Simulation summary

Within r2SCAN+rVV10, InP [P42/mnm] is found to have a computed band gap of 1.20 eV. Experimentally, InP (F-43m) has a band gap of 1.3 eV (p-type).

Within DFT-HSE06, YAgZn2Te4 [P3m1, #156] is found to have a computed band gap of 1.52 eV.

Within DFT-r2SCAN, CeFeRh6 [P4/mmm, #123] is found to have a computed band gap of 0.00 eV.

LiCr3O8 [C2/m, #12] was studied in r2SCAN+U, where its computed band gap equals 1.87 eV.

Ba2Te3Cl [Cmmm, #65] was studied in r2SCAN+rVV10, where its computed band gap equals 0.64 eV.

rubidium tetrafluoroaurate [P4_2/m, #84] was studied in PBE0, where its computed band gap equals 5.93 eV.

Within DFT-HSE06, delafossite YCuO2 [R-3m, #166] is found to have a computed band gap of 3.92 eV. Experimentally, YCuO2 (phase not stated) has an optical gap of 3.5 eV.

Within DFT-r2SCAN, CsRhAgAs [P4/nmm, #129] is found to have a computed band gap of 0.00 eV.